Calculated properties

| Crystal | System | Theory | Remark | Result |
|---|---|---|---|---|
| N_O in amorphous In-Ga-Zn-O (In:Ga:Zn = 3:1:2) | at an O site with original In–O bond lengths of 2.08, 2.16, 2.20 and 2.28 Å | r2SCAN meta-GGA | a learned potential made the glass; not checked against measurements, and a related check on crystals missed; a single hole may be bound too weakly; one site in one model | effective correlation energy U 0.27 eV |
| interstitial-type O defect near the boundary of non-crystalline SiO<sub>2</sub> on non-crystalline InGaZnO<sub>4</sub> | 3.0 Å deep in the a-InGaZnO<sub>4</sub> layer measured from interface 2, with bonds to 1 In and 1 O when charged +1, and to 3 In when charged -2 | HSE06 hybrid DFT | one site in one model; includes a wider rearrangement of the stack; this method missed its lab check | effective correlation energy U (charge 0) 1.67 eV |
| Si vacancy near the SiO<sub>2</sub>/4H-SiC interface, with SiO<sub>2</sub> on both polar faces | within the 4H-SiC layer, 6.4 Å from its C-polar (000-1) face adjoining SiO<sub>2</sub> at interface 2, site bonded to 4 C | r2SCAN meta-GGA | one site in one model; the defect moves or rebonds away from this site; a broken-symmetry spin state; the same calculation in HSE06 missed its lab check | effective correlation energy U (charge +1) 0.81 eV; effective correlation energy U (charge 0) -0.55 eV; effective correlation energy U (charge -1) 0.84 eV |
| O-site N dopant in low-density a-InGaZnO<sub>4</sub> (5.24 g/cc) | at the oxygen site bound to zinc at 1.99 and 2.00 Å and to indium at 2.05 and 2.16 Å prior to defect formation | HISS | a learned potential made the glass; not checked against measurements, and a related check on crystals missed; a single hole may be bound too weakly; one site in one model | effective correlation energy U -0.31 eV |
| self-trapped-hole peroxide center with net charge +2 in amorphous Ga-Zn mixed oxide ([Ga]:[Zn] = 5:1) | on atoms within a few Å of an O site at the top of the valence band, originally bonded to Zn at 1.89 Å, Ga at 1.90 Å, Zn at 1.95 Å | HISS | a learned potential made the glass; not checked against measurements, and a related check on crystals missed; a single hole may be bound too weakly; one site in one model | effective correlation energy U -1.01 eV |
| interstitial O in amorphous In-Ga-Zn oxide (In:Ga:Zn = 10:1:1) | at a site where it rests at charge 0 as a peroxide ion, with O bonded to In at 2.13 Å, In at 2.20 Å, and O bonded to In at 2.14 Å, In at 2.29 Å, In at 2.47 Å | HSE06 (relaxed in HSE06) | a learned potential made the glass; not checked against measurements, and a related check on crystals missed; one site in one model | effective correlation energy U -0.12 eV |
| interstitial O in amorphous In-Ga-Zn oxide (In:Ga:Zn = 1:2:1) | at a site where it rests at charge 0 as a peroxide ion, with O bonded to Ga at 1.91 Å, Ga at 2.11 Å, and O bonded to Ga at 1.95 Å, Zn at 2.03 Å | r2SCAN meta-GGA | a learned potential made the glass; not checked against measurements, and a related check on crystals missed; a single hole may be bound too weakly; one site in one model; includes a lasting rearrangement of the glass | effective correlation energy U -0.61 eV |
| self-trapped-hole peroxide center with net charge +2 in amorphous In-Zn mixed oxide ([In]:[Zn] = 1:5) | within a few Å of an O atom contributing to the VBM, initially fourfold coordinated by Zn (1.93, 1.94, 1.97, 2.49 Å) | HSE06 hybrid DFT | a learned potential made the glass; not checked against measurements, and a related check on crystals missed; a single hole may be bound too weakly; one site in one model | effective correlation energy U -0.89 eV |
| O interstitial in amorphous In-Ga-O (In:Ga = 1:2) | site forming a peroxide in charge state 0, one O bonded to Ga (1.93 Å) and In (2.58 Å), the other to two In (2.09 and 2.22 Å) | HSE06 hybrid DFT | a learned potential made the glass; not checked against measurements, and a related check on crystals missed; a single hole may be bound too weakly; one site in one model | effective correlation energy U -1.02 eV |
| Si vacancy near the interface of SiO2 on Si(001) under 1.5% biaxial compression | site with 4 bonded Si neighbours, 7.7 Å into Si from interface 1 | r2SCAN meta-GGA | one site in one model; the same calculation in HSE06 missed its lab check | effective correlation energy U (charge +1) 0.24 eV; effective correlation energy U (charge 0) 0.56 eV; effective correlation energy U (charge -1) 0.27 eV; effective correlation energy U (charge -2) 0.61 eV |
| V_O near the a-Al<sub>2</sub>O<sub>3</sub>/a-In<sub>3</sub>GaZn<sub>2</sub>O<sub>8</sub> interface | 4.2 Å from interface 1 in a-Al<sub>2</sub>O<sub>3</sub>, coordinated by 3 Al | HISS | one site in one model; not converged with the cell's size; a lower structure may be missing; the same calculation in HSE06 missed its lab check | effective correlation energy U (charge +1) -0.26 eV |
| an interstitial O2 molecule in amorphous Ga2O3 | at a site beside a void where it rests at charge 0 as a triplet O2 molecule, with O bonded to no metal, and O bonded to no metal | DD-PBE0 | a learned potential made the glass; not checked against measurements, and a related check on crystals missed; one site in one model | effective correlation energy U -0.63 eV |
| single O<sub>2</sub> molecule in an interstitial position in amorphous 1:1 In-Ga oxide | void-adjacent site whose q = 0 configuration is triplet O<sub>2</sub> bound end-on to In, O–In = 2.44 Å, distal O not metal-bound | r2SCAN meta-GGA | a learned potential made the glass; not checked against measurements, and a related check on crystals missed; one site in one model | effective correlation energy U 0.39 eV |
| an O vacancy near the interface of amorphous Al2O3 on amorphous InGaZnO4 | 3.9 Å into the amorphous InGaZnO4 from interface 2, at a site bonded to 3 Ga + 1 Zn | r2SCAN meta-GGA | one site in one model; not converged with the cell's size; an unsure charge correction; a lower structure may be missing; the same calculation in HSE06 missed its lab check | effective correlation energy U (charge +1) -1.14 eV |
| interstitial H near the interface of Al2O3 on GaN(0001) | 4.6 Å into the amorphous Al2O3 from interface 2, the N face, (000-1), of GaN against Al2O3, bonded to 1 O at charge +1, bonded to 1 Al at charge -1 | TASK | one site in one model; its depth differs with its charge; the same calculation in HSE06 missed its lab check | effective correlation energy U (charge 0) -3.72 eV |
| O dangling bond backed by one Si near the amorphous SiO<sub>2</sub>/monolayer MoS<sub>2</sub> interface | 0.5 angstroms inside the SiO<sub>2</sub> (amorphous) from interface 1 | HSE06+D3(BJ) | one site in one model; includes a wider rearrangement of the stack; not converged with the cell's size; this method missed its lab check | effective correlation energy U (charge 0) -0.48 eV |
| O vacancy near the monoclinic-HfO<sub>2</sub>(001)/amorphous-SiO<sub>2</sub> interface | 6.2 Å from interface 2 in a-SiO<sub>2</sub>, coordinated by 2 Si | HSE06 hybrid DFT | one site in one model; includes a wider rearrangement of the stack; not converged with the cell's size; this method missed its lab check | effective correlation energy U (charge +1) -1.09 eV |
| O vacancy near the interfaces of HfO<sub>2</sub> over SiO<sub>2</sub> on Si(001) | 0.5 Å into the amorphous SiO2 from interface 2, the first interface of SiO2 with HfO2, at a site bonded to 2 Hf + 1 Si | r2SCAN meta-GGA | one site in one model; the defect moves or rebonds away from this site; a nearby site is lower; a lower state of another sort isn't counted; the same calculation in HSE06 missed its lab check | effective correlation energy U (charge +1) -1.27 eV |
| interstitial-type O defect near the boundary of non-crystalline HfO<sub>2</sub> on non-crystalline InGaZn<sub>4</sub>O<sub>7</sub> | 4.3 Å deep in the a-HfO<sub>2</sub> layer measured from interface 1, with bonds to 2 Hf and 1 O when charged +2, and to 3 Hf when charged -2 | r2SCAN meta-GGA | one site in one model; not converged with the cell's size; the same calculation in HSE06 missed its lab check | effective correlation energy U (charge +1) -1.36 eV; effective correlation energy U (charge 0) 2.12 eV; effective correlation energy U (charge -1) -0.79 eV |
| an interstitial O2 molecule in amorphous In-Ga oxide (In:Ga = 2:1) | at a site beside a void where it rests at charge 0 as a triplet O2 molecule, with O bonded to no metal, and O bonded to In at 2.62 Å | HISS | a learned potential made the glass; not checked against measurements, and a related check on crystals missed; one site in one model | effective correlation energy U -0.16 eV |
| a Si vacancy near the interface of HfO2 on Si(001) | 3.1 Å into the Si from interface 1, the upper (001) face of Si against HfO2, at a site bonded to 4 Si | HSE06 hybrid DFT | one site in one model; includes a wider rearrangement of the stack; this method missed its lab check | effective correlation energy U (charge -1) -0.29 eV |
| N dopant at the O site of amorphous Ga-Zn-O with cation ratio Ga:Zn = 1:5 | O site originally coordinated by Ga (1.84 Å) and three Zn (1.96, 2.06 and 2.15 Å) | HSE06 hybrid DFT | a learned potential made the glass; not checked against measurements, and a related check on crystals missed; a single hole may be bound too weakly; one site in one model | effective correlation energy U -0.01 eV |
| interstitial H near the interface of pseudomorphic Si0.75Ge0.25 on Si(001) | 4.1 Å into the Si from interface 1, bonded to 2 Si at charge +1, bonded to 1 Si at charge -1 | r2SCAN meta-GGA | one site in one model; its depth differs with its charge; the same calculation in HSE06 missed its lab check | effective correlation energy U (charge 0) -0.09 eV |
| a Ga dangling bond (backed by three N) near the interface of Si3N4 on the polar faces of GaN | 0.6 Å into the GaN from interface 1, the Ga face, (0001), of GaN against Si3N4 | r2SCAN meta-GGA | one site in one model; the same calculation in HSE06 failed its lab check on Si and SiC | effective correlation energy U (charge 0) 0.62 eV |